Computed values

| formula | symmetry | theory | result | expt. |
|---|---|---|---|---|
| F5Mn2 | P-1 | r²SCAN+U fit to orders | magnon bandwidth by the fit to orders 68 meV; Curie-Weiss temperature by the fit to orders 242 K; magnon speed by the fit to orders 4.2 km/s; mean-field Néel temperature by the fit to orders 293 K | F5Mn2 (phase not stated): Curie-Weiss temperature -45 K (magnetic susceptibility) |
| BrCrTe | I4_1md | r²SCAN+rVV10 fit to orders | magnon bandwidth by the fit to orders 135 meV; Curie-Weiss temperature by the fit to orders 443 K; mean-field Curie temperature by the fit to orders 443 K | - |
| Ac4Mn3NiO12 | P4/mnc | r²SCAN+U fit to orders | magnon bandwidth by the fit to orders 384 meV; Curie-Weiss temperature by the fit to orders 1133 K; mean-field Curie temperature by the fit to orders 1140 K; spin-wave stiffness by the fit to orders 268 meV Å² | - |
| Ni2O5Sr2 | Pbam | r²SCAN+U fit to orders | magnon bandwidth by the fit to orders 727 meV; Curie-Weiss temperature by the fit to orders 729 K; mean-field Curie temperature by the fit to orders 729 K; spin-wave stiffness by the fit to orders 714 meV Å² | - |